{"formula": "O vacancy near the amorphous SiO₂/amorphous InGaZnO₄ interface (model 2)", "case": "2.1 Å into the amorphous InGaZnO4 from interface 2, total charge +1, reaction: H in the O vacancy → the vacancy + H on a nearby anion", "xc": "HISS + transition-state theory with a kT/h prefactor", "remark": "one path at one site in one model; an end point may not be fully relaxed; may include a change elsewhere in the stack; the end differs between HSE06 and r2SCAN; not checked against measurements", "log10 of the backward rate constant in s⁻¹, including ZPE correction, at 125 °C": -7.3, "log10 of the backward rate constant in s⁻¹, including ZPE correction, at 400 °C": 1.2}
{"formula": "Ge_2Si≡Ge• near SiO₂ on relaxed Si₀.₂₅Ge₀.₇₅(001)", "case": "0.5 Å into the Si0.25Ge0.75 from interface 2, total charge 0, reaction: Ge• + H2 → Ge-H + H", "xc": "HISS + transition-state theory with a kT/h prefactor", "remark": "one path at one site in one model; the released atom ends up bonded, not free; the same calculation in HSE06 missed its lab check", "log10 of the backward rate constant in s⁻¹, including ZPE correction, at 125 °C": -1.8, "log10 of the backward rate constant in s⁻¹, including ZPE correction, at 400 °C": 4.5}
{"formula": "a Si dangling bond (backed by three Si) near the interface of SiO2 on Si0.75Ge0.25(001) strained to Si", "case": "0.8 Å into the Si0.75Ge0.25 from interface 2, total charge 0, reaction: Si• + H2 → Si-H + H", "xc": "r2SCAN + transition-state theory with a kT/h prefactor", "remark": "one path at one site in one model; the released atom ends up bonded, not free; an end point may not be fully relaxed; the path dips below its end; the same calculation in HSE06 missed its lab check", "log10 of the backward rate constant in s⁻¹, including ZPE correction, at 125 °C": 3.5, "log10 of the backward rate constant in s⁻¹, including ZPE correction, at 400 °C": 7.5}
{"formula": "oxygen vacancy (V_O) close to the interface between amorphous HfO₂ and amorphous InGaZnO₄", "case": "5.7 Å into the amorphous HfO2 from interface 1, total charge +2, reaction: H in the O vacancy + H on a nearby anion → the vacancy + H2", "xc": "HISS + transition-state theory with a kT/h prefactor", "remark": "one path at one site in one model; the products have a lower arrangement; not checked against measurements", "log10 of the backward rate constant in s⁻¹, including ZPE correction, at 125 °C": 10.1, "log10 of the backward rate constant in s⁻¹, including ZPE correction, at 400 °C": 11.5}